Calculations on orthorhombic Hf₂Si (Fddd) with r2SCAN meta-GGA yield a ΔHf of -0.77 eV/atom. In the lab, Hf2Si (I4/mcm) shows a formation enthalpy of -0.65 eV/atom (298 K).
Calculations on rhombohedral O₆Sr₃TiY (R-3c) with r2SCAN meta-GGA yield a ΔHf of -3.26 eV/atom.